DFT results

Ag5Cu2Al7 [P-6m2, hexagonal], Hg replacing Al (HgAl) (site 4 of 4), doped with 14.3% mercury; PBEsol; average DOS within approximately ±0.4 eV of the Fermi level 0.247 states/eV per atom
CrBO4 [I-4, tetragonal]; PBEsol+U; V/N 12.0 A^3/atom
Ga4Al4As7Sb [Cm, monoclinic], Ge replacing Al (GeAl) (site 4 of 4), substituted fraction x = 1/8; HSE06 (remark: doubtful: it includes the strain energy of another functional's geometry); substitutional energy 2.03 eV
Pt2Ni3Al5 [P4/mmm], (101) surface, 5.8 Å film; BEEF-vdW (remark: doubtful); average DOS within approximately ±0.2 eV of the Fermi level 0.535 states/eV per atom
Sn3Ge4 (001) surface [C2/m, monoclinic], hydrogen-terminated film, 12.8 Å thick; r2SCAN; ionization energy 4.52 eV
Sc2Pt5Zn, (100) thin film, approximately 8 Å thick, indexed in the unit cell of the ordered structure; PBEsol; work function φ 4.06 eV
Sr2Au3Zn4Sn [P-4m2, tetragonal]; HSE06; bulk elastic modulus 57 GPa
NbWCo6 [P-6m2, hexagonal], Fe replacing Co (FeCo) (site 1 of 2), substituted fraction x = 1/18; PBEsol; substitutional energy 0.20 eV